Simulation summary

Calculations on tetragonal CuGaTi2Se6 (P4/mmm) with r2SCAN meta-GGA (remark: doubtful: it includes the strain energy of another functional's geometry) yield a formation energy from the elements of -0.30 eV per atom.
Calculations on Sc2Co5B4 (Pbam) with DFT (PBE) yield a formation energy from the elements of -0.45 eV per atom.
Calculations on rhombohedral HfTa2TiSi4 (R3m) with DFT (PBEsol) yield a formation energy from the elements of -0.32 eV per atom.
With AM05, we obtain for rhombohedral ZrTi2Hf2N5 (R3m) (remark: doubtful: it includes the strain energy of another functional's geometry) a formation energy from the elements of -2.02 eV per atom.
Calculations on monoclinic Ag5CuSn2 (Pm) with DFT (PBEsol) yield a formation energy from the elements of -0.02 eV per atom.
Calculations on rhombohedral In4TeSeS2 (R3m) with PBE+D3(BJ) yield a formation energy from the elements of -0.46 eV per atom.
Calculations on hexagonal WMoTe4 (P-6m2) with DFT-LDA yield a formation energy from the elements of -0.20 eV per atom.
With PBE+D3(BJ), we obtain for monoclinic InGaAs2 (Cm) (remark: doubtful: it includes the strain energy of another functional's geometry) a formation energy from the elements of -0.22 eV per atom.